DFT results

Crystal & Case & Theory & Strain normal to the (0001) plane [%] \\
\hline
In$_{2}$Ni$_{3}$Se$_{2}$ shandite & (0001)-plane biaxial strain: +2% & DFT-r2SCAN & -1.537 \\